Computed values

formula & space group & functional & bulk modulus [GPa] \\
\hline
TaMo2 & Fmmm & PET-MAD-S 1.6 (machine-learned potential) & 174 \\
ordered Hf₀.₅Zr₀.₅MoO₄ & C222, No. 21 & CHGNet 0.3.0 (machine-learned potential) & 122 \\
SiSb₂ & Pa3̄, No. 205 & PET-OMAD-S (machine-learned potential) & 61 \\
Ge₅Si₉ & R3m, No. 160 & MACE-MPA-0 (machine-learned potential) & 81 \\